La2TeSeH2 [P-6m2] by PET-OMat-S (machine-learned potential) -> shear modulus (VRH average) 41.02 GPa, aggregate Young's modulus Y (VRH) 101.0 GPa, elastic modulus C11 119.9 GPa, elastic modulus C12 39.14 GPa, elastic modulus C13 35.80 GPa, elastic modulus C33 105.5 GPa
ThNa₂As₂ [#164] by DFT-PBEsol -> shear modulus (VRH average) 28.10 GPa, aggregate Young's modulus Y (VRH) 69.98 GPa, elastic modulus C11 96.62 GPa, elastic modulus C12 29.50 GPa, elastic modulus C13 28.39 GPa
Al₃GaAs₃Sb [#156] by DFT-PBEsol -> shear modulus (VRH average) 35.20 GPa, aggregate Young's modulus Y (VRH) 89.47 GPa, elastic modulus C11 116.5 GPa, elastic modulus C12 43.37 GPa, elastic modulus C13 31.91 GPa, elastic modulus C33 138.6 GPa
Hg₃Se₂Te [#21] by DFT-PBEsol -> shear modulus (VRH average) 13.91 GPa, aggregate Young's modulus Y (VRH) 38.04 GPa, ν_VRH 0.367, longitudinal sound velocity vl (polycrystalline) 2.877 km/s, transverse wave speed cT in a polycrystalline solid 1.318 km/s, elastic Debye temperature θD 141.3 K
Ga₆ZnSiN₈ [#111] by PET-MAD-S 1.6 (machine-learned potential) -> shear modulus (VRH average) 111.1 GPa, aggregate Young's modulus Y (VRH) 279.0 GPa, elastic modulus C11 279.9 GPa, elastic modulus C12 146.0 GPa, elastic modulus C13 146.9 GPa, elastic modulus C33 271.5 GPa
Ga₄NAs₂Sb [#82] by DFT (LDA) -> shear modulus (VRH average) 46.15 GPa, aggregate Young's modulus Y (VRH) 117.0 GPa, elastic modulus C11 128.5 GPa, elastic modulus C12 61.31 GPa, elastic modulus C13 62.95 GPa, elastic modulus C33 124.2 GPa
Ag3AsSe4 [P-43m] by SevenNet-0 (machine-learned potential) -> shear modulus (VRH average) 3.93 GPa, aggregate Young's modulus Y (VRH) 11.43 GPa, elastic modulus C11 46.33 GPa, elastic modulus C12 41.54 GPa, elastic modulus C44 5.47 GPa, ν_VRH 0.456
Zn2SnGeN4 [Pc] by PET-MAD-S 1.6 (machine-learned potential) -> shear modulus (VRH average) 83.81 GPa, aggregate Young's modulus Y (VRH) 214.3 GPa, maximum zone-centre vibrational frequency of the computational cell 720.1 cm^-1, ΔE_mix vs. Pna21 ZnGeN₂ and Pna21 ZnSnN₂ 5.757 meV/atom, ν_VRH 0.279, longitudinal sound velocity vl (polycrystalline) 6.562 km/s